119Sn Mössbauer spectroscopy of YCuSnSe₃ [P2₁/m] was studied in r2SCAN meta-GGA, where its isomer shift against CaSnO3 or SnO2 (Sn) equals 3.67 mm/s, its quadrupole splitting (Sn) equals 0.51 mm/s, its field gradient Vzz (Sn) equals -5.99 ×10²¹ V/m² and its field gradient's asymmetry (Sn) equals 0.39. 119Sn Mössbauer spectroscopy of Ba₂Pt₂In₃Sn [Cm] was studied in r2SCAN meta-GGA, where its isomer shift against CaSnO3 or SnO2 (Sn) equals 1.94 mm/s, its quadrupole splitting (Sn) equals -0.71 mm/s, its field gradient Vzz (Sn) equals 8.37 ×10²¹ V/m² and its field gradient's asymmetry (Sn) equals 0.34. 119Sn Mössbauer spectroscopy of FrSnP [P6₃mc] was studied in r²SCAN+rVV10, where its isomer shift against CaSnO3 or SnO2 (Sn) equals 2.38 mm/s, its quadrupole splitting (Sn) equals 1.35 mm/s, its field gradient Vzz (Sn) equals -16.3 ×10²¹ V/m² and its field gradient's asymmetry (Sn) equals 0.00. The 119Sn Mössbauer spectrum of Rh4Zn2InSn [P4/mmm] was studied in r2SCAN meta-GGA, where its isomer shift against CaSnO3 or SnO2 (Sn) equals 1.25 mm/s, its quadrupole splitting (Sn) equals -0.04 mm/s, its field gradient Vzz (Sn) equals 0.42 ×10²¹ V/m² and its field gradient's asymmetry (Sn) equals 0.00. Within r2SCAN meta-GGA, 119Sn Mössbauer spectroscopy of CaRhSn [Pnma] is found to have an isomer shift against CaSnO3 or SnO2 (Sn) of 1.75 mm/s, a quadrupole splitting (Sn) of -0.81 mm/s, a field gradient Vzz (Sn) of 8.84 ×10²¹ V/m² and a field gradient's asymmetry (Sn) of 0.79. 119Sn Mössbauer spectroscopy of Mg₄CoSn [Immm] was studied in r2SCAN meta-GGA, where its isomer shift against CaSnO3 or SnO2 (Sn) equals 1.98 mm/s, its quadrupole splitting (Sn) equals 0.47 mm/s, its field gradient Vzz (Sn) equals -5.66 ×10²¹ V/m² and its field gradient's asymmetry (Sn) equals 0.17. Within r²SCAN+rVV10, 119Sn Mössbauer spectroscopy of Fr₂SnAt₂Cl₂ [I4/mmm] is found to have an isomer shift against CaSnO3 or SnO2 (Sn) of 4.10 mm/s, a quadrupole splitting (Sn) of 0.87 mm/s, a field gradient Vzz (Sn) of -10.5 ×10²¹ V/m² and a field gradient's asymmetry (Sn) of 0.00. Within r²SCAN+rVV10, 119Sn Mössbauer spectroscopy of NaCrSnSe₄ [Pm] is found to have an isomer shift against CaSnO3 or SnO2 (Sn) of 1.42 mm/s, a quadrupole splitting (Sn) of -0.03 mm/s, a field gradient Vzz (Sn) of 0.34 ×10²¹ V/m² and a field gradient's asymmetry (Sn) of 0.27. 119Sn Mössbauer spectroscopy of Ca₅Al₂Sn [I4/mcm] was studied in r2SCAN meta-GGA, where its isomer shift against CaSnO3 or SnO2 (Sn) equals 1.89 mm/s, its quadrupole splitting (Sn) equals 0.07 mm/s, its field gradient Vzz (Sn) equals -0.82 ×10²¹ V/m² and its field gradient's asymmetry (Sn) equals 0.00. 119Sn Mössbauer spectroscopy of Ba₂ZnSn [P2₁/m] was studied in r2SCAN meta-GGA, where its isomer shift against CaSnO3 or SnO2 (Sn) equals 1.95 mm/s, its quadrupole splitting (Sn) equals 0.53 mm/s, its field gradient Vzz (Sn) equals -5.84 ×10²¹ V/m² and its field gradient's asymmetry (Sn) equals 0.76. Within r2SCAN meta-GGA, 119Sn Mössbauer spectroscopy of BaPdPtSn₂ [I4̄m2] is found to have an isomer shift against CaSnO3 or SnO2 (Sn) of 1.90 mm/s, a quadrupole splitting (Sn) of -0.90 mm/s, a field gradient Vzz (Sn) of 10.7 ×10²¹ V/m² and a field gradient's asymmetry (Sn) of 0.25. The 119Sn Mössbauer spectrum of La4SnSbSe2 [P2/m] was studied in r²SCAN+rVV10, where its isomer shift against CaSnO3 or SnO2 (Sn) equals 1.99 mm/s, its quadrupole splitting (Sn) equals -0.07 mm/s, its field gradient Vzz (Sn) equals 0.78 ×10²¹ V/m² and its field gradient's asymmetry (Sn) equals 0.43. Within r2SCAN meta-GGA, the 119Sn Mössbauer spectrum of TiCuZnSn [Pmmm] is found to have an isomer shift against CaSnO3 or SnO2 (Sn) of 1.69 mm/s, a quadrupole splitting (Sn) of -1.48 mm/s, a field gradient Vzz (Sn) of 17.7 ×10²¹ V/m² and a field gradient's asymmetry (Sn) of 0.19. Within r2SCAN meta-GGA, the 119Sn Mössbauer spectrum of Ca4InSnN2 [Amm2] is found to have an isomer shift against CaSnO3 or SnO2 (Sn) of 2.19 mm/s, a quadrupole splitting (Sn) of -1.44 mm/s, a field gradient Vzz (Sn) of 17.3 ×10²¹ V/m² and a field gradient's asymmetry (Sn) of 0.12. Within r2SCAN meta-GGA, the 119Sn Mössbauer spectrum of Pd14SnTe [P4/mmm] is found to have an isomer shift against CaSnO3 or SnO2 (Sn) of 1.48 mm/s, a quadrupole splitting (Sn) of 0.30 mm/s, a field gradient Vzz (Sn) of -3.57 ×10²¹ V/m² and a field gradient's asymmetry (Sn) of 0.00. Within r2SCAN meta-GGA, 119Sn Mössbauer spectroscopy of Ac₅Sn₂O₁₂ [C2/m] is found to have an isomer shift against CaSnO3 or SnO2 (Sn) of 0.21 mm/s, a quadrupole splitting (Sn) of -0.72 mm/s, a field gradient Vzz (Sn) of 7.72 ×10²¹ V/m² and a field gradient's asymmetry (Sn) of 0.91. 119Sn Mössbauer spectroscopy of NiRhSn₂ [Pnnm] was studied in r2SCAN meta-GGA, where its isomer shift against CaSnO3 or SnO2 (Sn) equals 1.85 mm/s, its quadrupole splitting (Sn) equals -0.94 mm/s, its field gradient Vzz (Sn) equals 11.1 ×10²¹ V/m² and its field gradient's asymmetry (Sn) equals 0.37. Within r2SCAN meta-GGA, the 119Sn Mössbauer spectrum of SrAu4Sn [F-43m] is found to have an isomer shift against CaSnO3 or SnO2 (Sn) of 2.54 mm/s and a quadrupole splitting (Sn) of 0.00 mm/s. 119Sn Mössbauer spectroscopy of Na₂BaSnS₄ [I4̄2m] was studied in r²SCAN+rVV10, where its isomer shift against CaSnO3 or SnO2 (Sn) equals 1.25 mm/s, its quadrupole splitting (Sn) equals -0.14 mm/s, its field gradient Vzz (Sn) equals 1.65 ×10²¹ V/m² and its field gradient's asymmetry (Sn) equals 0.00. Within r2SCAN meta-GGA, the 119Sn Mössbauer spectrum of CoSnO3 [R3c] is found to have an isomer shift against CaSnO3 or SnO2 (Sn) of 0.20 mm/s, a quadrupole splitting (Sn) of -0.17 mm/s, a field gradient Vzz (Sn) of 2.09 ×10²¹ V/m² and a field gradient's asymmetry (Sn) of 0.00. Within r2SCAN meta-GGA, 119Sn Mössbauer spectroscopy of MgPdSn [Pnma] is found to have an isomer shift against CaSnO3 or SnO2 (Sn) of 1.85 mm/s, a quadrupole splitting (Sn) of -1.11 mm/s, a field gradient Vzz (Sn) of 13.2 ×10²¹ V/m² and a field gradient's asymmetry (Sn) of 0.28. 119Sn Mössbauer spectroscopy of ScNiSn [Pnma] was studied in r2SCAN meta-GGA, where its isomer shift against CaSnO3 or SnO2 (Sn) equals 1.61 mm/s, its quadrupole splitting (Sn) equals -0.98 mm/s, its field gradient Vzz (Sn) equals 11.8 ×10²¹ V/m² and its field gradient's asymmetry (Sn) equals 0.15. The 119Sn Mössbauer spectrum of Sc2SnN [R-3m] was studied in r2SCAN meta-GGA, where its isomer shift against CaSnO3 or SnO2 (Sn) equals 2.13 mm/s, its quadrupole splitting (Sn) equals 2.82 mm/s, its field gradient Vzz (Sn) equals -34.0 ×10²¹ V/m² and its field gradient's asymmetry (Sn) equals 0.00. 119Sn Mössbauer spectroscopy of CuScSnS₄ [Imma] was studied in r2SCAN meta-GGA, where its isomer shift against CaSnO3 or SnO2 (Sn) equals 1.30 mm/s, its quadrupole splitting (Sn) equals 0.21 mm/s, its field gradient Vzz (Sn) equals -2.49 ×10²¹ V/m² and its field gradient's asymmetry (Sn) equals 0.40. 119Sn Mössbauer spectroscopy of ZrTi₅Sn₃ [P6₃/mcm] was studied in r2SCAN meta-GGA, where its isomer shift against CaSnO3 or SnO2 (Sn) equals 1.60 mm/s. 119Sn Mössbauer spectroscopy of Mg₁₄ZrSn [P6̄m2] was studied in r2SCAN meta-GGA, where its isomer shift against CaSnO3 or SnO2 (Sn) equals 2.17 mm/s, its quadrupole splitting (Sn) equals 0.26 mm/s, its field gradient Vzz (Sn) equals -3.15 ×10²¹ V/m² and its field gradient's asymmetry (Sn) equals 0.00. Within r²SCAN+rVV10, 119Sn Mössbauer spectroscopy of AlSnSe₂ [I4/mcm] is found to have an isomer shift against CaSnO3 or SnO2 (Sn) of 3.42 mm/s, a quadrupole splitting (Sn) of 3.06 mm/s, a field gradient Vzz (Sn) of -36.9 ×10²¹ V/m² and a field gradient's asymmetry (Sn) of 0.00. Within r2SCAN meta-GGA, 119Sn Mössbauer spectroscopy of MgRuSn₄ [I4/mcm] is found to have an isomer shift against CaSnO3 or SnO2 (Sn) of 2.11 mm/s, a quadrupole splitting (Sn) of 0.80 mm/s, a field gradient Vzz (Sn) of -8.94 ×10²¹ V/m² and a field gradient's asymmetry (Sn) of 0.70. Within r²SCAN+rVV10, 119Sn Mössbauer spectroscopy of Sc₂SnTe [I4₁/amd] is found to have an isomer shift against CaSnO3 or SnO2 (Sn) of 1.91 mm/s, a quadrupole splitting (Sn) of 0.16 mm/s, a field gradient Vzz (Sn) of -1.88 ×10²¹ V/m² and a field gradient's asymmetry (Sn) of 0.00. Within r²SCAN+rVV10, 119Sn Mössbauer spectroscopy of CsSnBrCl₂ [I4/mcm] is found to have an isomer shift against CaSnO3 or SnO2 (Sn) of 4.17 mm/s, a quadrupole splitting (Sn) of 0.12 mm/s, a field gradient Vzz (Sn) of -1.47 ×10²¹ V/m² and a field gradient's asymmetry (Sn) of 0.00. Within r2SCAN meta-GGA, the 119Sn Mössbauer spectrum of CuSnAsSe3 [P21/m] is found to have an isomer shift against CaSnO3 or SnO2 (Sn) of 3.61 mm/s, a quadrupole splitting (Sn) of -0.59 mm/s, a field gradient Vzz (Sn) of 7.06 ×10²¹ V/m² and a field gradient's asymmetry (Sn) of 0.31. 119Sn Mössbauer spectroscopy of Sr₃Pt₄Sn₄ [I4̄3m] was studied in r2SCAN meta-GGA, where its isomer shift against CaSnO3 or SnO2 (Sn) equals 1.76 mm/s, its quadrupole splitting (Sn) equals 0.15 mm/s, its field gradient Vzz (Sn) equals -1.76 ×10²¹ V/m² and its field gradient's asymmetry (Sn) equals 0.00.